Computed values

We ran HSE06 on the Li-Ti pair (Li$_{Al}$–Ti$_{Al}$) in aluminum nitride (AlN) (charge +1, spin 1, about C1 symmetry, nucleus: Al with 4 N at 1.87 to 1.89 Å, 4.61 Å from the atom with the most spin) (remark: the ground state is unsure; the isotropic part lacks core polarization) and found that its isotropic ²⁷Al HFCC is -13.7 MHz and its ²⁷Al anisotropic hyperfine constant b (A∥ = a + 2b) is 0.65 MHz.
We ran DD-PBE0 on HSE06 geometries on a substitutional Na impurity at the Al site in α-Al$_{2}$O$_{3}$ in R$\bar{3}$c (charge 0, spin 1, about C1 symmetry, nucleus: Al with 6 O at 1.81 to 2.02 Å, 1.88 Å from the atom with the most spin, mean of 2 alike) (remark: the isotropic part lacks core polarization) and found that its isotropic ²⁷Al HFCC is -14.4 MHz and its ²⁷Al anisotropic hyperfine constant b (A∥ = a + 2b) is 0.55 MHz.
When the Al-F pair (Al$_{Zr}$–F$_{O}$) in ordered Hf$_{0.5}$Zr$_{0.5}$O$_{2}$ in Pc (polar orthorhombic phase, Hf and Zr in alternate (001) planes, charge +1, spin 1/2, on the O site with 2 Hf and 1 Zr at a mean 2.11 Å, about C1 symmetry, nucleus: Al with 5 O at 1.87 to 1.97 Å, part of the defect, 1.89 Å from the atom with the most spin) is calculated with HSE06 (remark: a lower, rearranged state exists; the isotropic part lacks core polarization), the isotropic ²⁷Al HFCC is -33.8 MHz and the ²⁷Al anisotropic hyperfine constant b (A∥ = a + 2b) is 0.85 MHz.
When the Al-O pair (Al$_{B}$–O$_{N}$) in hexagonal BN (at the measured lattice, charge 0, spin 1/2, about Cs symmetry, nucleus: Al with 3 N at 1.78 to 2.26 Å and 1 O at 1.88 Å, part of the defect, 2.34 Å from the atom with the most spin) is calculated with r2SCAN on HSE06 geometries (remark: the isotropic part lacks core polarization), the isotropic ²⁷Al HFCC is 510 MHz and the ²⁷Al anisotropic hyperfine constant b (A∥ = a + 2b) is 30.6 MHz.